According to rev-vdW-DF2, CF3CO on Ir(211) has a net Bader charge on the adsorbate of -0.44 e, a work function change on adsorption (one adsorbate per 1.09 nm²) of 0.34 eV and a highest harmonic wavenumber of the adsorbate of 1331 cm-1.